Calculated properties

r²SCAN gives a Ga atom (with a share of the trapped electrons; neighbours O at 1.88, 1.89 and 1.92 Å; nearest metal Ga at 2.60 Å; 1.68 Å from the defect) at an O vacancy holding one H (charge -1; as H on metal; the missing O was bonded to 1 In, 1 Ga and 2 Zn; nearest metals Ga at 1.2 Å, Ga at 1.7 Å, Ga at 2.8 Å, Zn at 3.0 Å and In at 3.3 Å) in a-InGaZnO<sub>4</sub> obtained at a quenching rate of 3 K ps⁻¹ (remark: not checked against measurements; a learned potential made the glass; it may ionize in a larger cell; metals trap two of the electrons, and in HSE06 such forms are almost never as stable as charge +1; without the cell's charged background, about 0.2 eV higher per unit of positive charge; with the core hole its sign may differ) an initial-state Ga 1s core-level binding energy shift relative to the Ga average in the defect-free film of -0.37 eV and a Ga 1s binding energy shift in the initial-state approximation, relative to the same atom without the defect of -0.21 eV.